Computed values

r²SCAN run on monoclinic EuAg3MgIr3(SO4)8 (11-1) surface [C2/m] finished: surface energy γ = 0.55 J m⁻²